Computed values

LaHBrI (P3m1, no. 156) was studied in r2SCAN+D3(BJ), where its computed band gap equals 3.6 eV.